Calculated properties

crystal & symmetry & system & functional & H-C bond distance at the defect site [angstrom] & N-C bond distance at the defect site [angstrom] \\
\hline
4H-SiC & P63mc & interstitial H next to interstitial N, 4H polytype, charge 0, Cs symmetry & RPBE at r2SCAN's lattice & 1.105 & 1.412 \\